Simulation summary

At the PET-OMat-S (machine-learned potential) level, Mg2CdZn2Te5 (#44) shows an atomic volume of 33 Å³/atom.
At the DFT (PBEsol) level, HfTiN2O (#107) (remark: doubtful) shows a CBM effective mass of 0.30 m₀.
According to DFT (PBEsol), Sc3Bi2Se (#71) has an atomic volume of 24 Å³/atom.
At the hybrid DFT (HSE06) level, Ba2SrH3O3Br3 (#146) (uniaxial strain ε = +2% along [11-20]) shows a calculated bandgap energy of 5.5 eV.
According to DFT (PBEsol), SrLaAuSTe2 (#63) (+0.8% (001) biaxial strain) has an energy relative to the unstrained structure of 1.056 meV/atom and an average in-plane normal stress (+ tensile, − compressive) of 0.747 GPa.
At the DFT (r2SCAN) level, ordered LaIn0.5Ga0.5 (#123) shows an atomic volume of 29 Å³/atom.
According to OFR2, alpha-strontium metasilicate (#15) has a calculated direct band gap of 4.741 eV.
Experimentally, In0.5Ga0.5P (phase not stated) at ambient pressure has a band gap of 1.8 eV. At the DD-r2SCANH level, ordered In0.5Ga0.5P (#156) (under 1.5 GPa pressure) shows a calculated bandgap energy of 1.6 eV.